{"compound": "(111)-oriented chalcopyrite copper indium telluride surface", "method": "DFT (r2SCAN)", "remark": "may be polar", "surface energy [J/m²]": 0.43}
{"compound": "(131)-oriented Bi2Mg3Te surface", "space_group": "C2/m, monoclinic", "method": "r²SCAN+rVV10", "surface energy [J/m²]": 0.36}
{"compound": "(10-11)-oriented Fe4HfTa surface", "space_group": "P-3m1, trigonal", "method": "r²SCAN+rVV10", "surface energy [J/m²]": 3.10}
{"compound": "CsBeCl3", "space_group": "R3m", "system": "(11-20) surface", "method": "r²SCAN+rVV10", "surface energy [J/m²]": 0.20}
{"compound": "(101)-oriented Ge3Mo5 surface", "space_group": "I4/mcm, tetragonal", "method": "DFT (PBEsol)", "surface energy [J/m²]": 2.02}
{"compound": "SnTe3", "space_group": "P21/m", "system": "(011) surface", "method": "r²SCAN+rVV10", "surface energy [J/m²]": 0.35}
{"compound": "(10-3)-oriented Dy2Hg3 surface", "space_group": "P2_1/m, monoclinic", "method": "DFT (r2SCAN)", "surface energy [J/m²]": 0.99}
{"compound": "calcium hydroxychloride (Ca(OH)Cl)", "space_group": "P6_3mc, hexagonal", "system": "(20-21)-oriented surface", "method": "r²SCAN+rVV10", "surface energy [J/m²]": 0.64}
{"compound": "(-113)-oriented F4SnZn surface", "space_group": "P-1, triclinic", "method": "DFT (r2SCAN)", "surface energy [J/m²]": 0.27}
{"compound": "(101)-oriented Mn3O8Ta2 surface", "space_group": "I4_1/a, tetragonal", "method": "r²SCAN+U", "surface energy [J/m²]": 1.09}
{"compound": "(0001)-oriented hexagonal zinc indium sulfide surface", "space_group": "P-3m1, trigonal", "method": "r²SCAN+rVV10", "surface energy [J/m²]": 0.13}
{"compound": "Y3Pd2Si3", "space_group": "Cmcm", "system": "(041) surface", "method": "DFT (r2SCAN)", "remark": "perhaps lowered by a distortion", "surface energy [J/m²]": 1.33}
{"compound": "(210)-oriented GaMg2N4Sb surface", "space_group": "Pc, monoclinic", "method": "DFT (r2SCAN)", "remark": "may be polar", "surface energy [J/m²]": 1.85}
{"compound": "(213)-oriented CaNiSn3 surface", "space_group": "I4mm, tetragonal", "system": "spin-restricted", "method": "DFT (r2SCAN)", "surface energy [J/m²]": 0.68}
{"compound": "Hf3PtN", "space_group": "Pnma", "system": "(210) surface", "method": "DFT (r2SCAN)", "surface energy [J/m²]": 2.31}
{"compound": "HfVMo", "space_group": "Imma", "system": "(001) surface", "method": "DFT (r2SCAN)", "surface energy [J/m²]": 2.60}
{"compound": "In3GaO6", "space_group": "R-3", "system": "(12-32) surface", "method": "DFT (r2SCAN)", "surface energy [J/m²]": 1.40}
{"compound": "potassium hexafluorotitanate (K2TiF6)", "space_group": "P-3m1, trigonal", "system": "(10-12)-oriented surface", "method": "r²SCAN+U+rVV10", "surface energy [J/m²]": 0.33}
{"compound": "(0001)-oriented Rh3Sc2Zn surface", "space_group": "P-3m1, trigonal", "method": "DFT (r2SCAN)", "surface energy [J/m²]": 2.11}
{"compound": "(102)-oriented Ge2NiPd surface", "space_group": "P2_1/m, monoclinic", "system": "spin-restricted", "method": "DFT (r2SCAN)", "surface energy [J/m²]": 1.21}
{"compound": "Cu", "space_group": "Fm-3m", "system": "(311) surface", "method": "DFT (PBEsol)", "surface energy [J/m²]": 1.94, "lab value": "Cu (fcc, Fm-3m): mean surface energy = 1.7 J/m²"}
{"compound": "(311)-oriented GeSiZr3 surface", "space_group": "Cmmm, orthorhombic", "method": "DFT (r2SCAN)", "surface energy [J/m²]": 1.89}
{"compound": "LiLa4GaO8", "space_group": "Cmmm", "system": "(100) surface", "method": "DFT (r2SCAN)", "surface energy [J/m²]": 1.02}
{"compound": "sodium orthoantimonate (Na3SbO4)", "space_group": "P2/c, monoclinic", "system": "(021)-oriented surface", "method": "DFT (r2SCAN)", "surface energy [J/m²]": 0.81}